DFT results

ordered Sn₀.₁Si₀.₄Ge₀.₅ (space group Imm2); GGA-PBEsol; cell volume per atom: 22.5 Å3/atom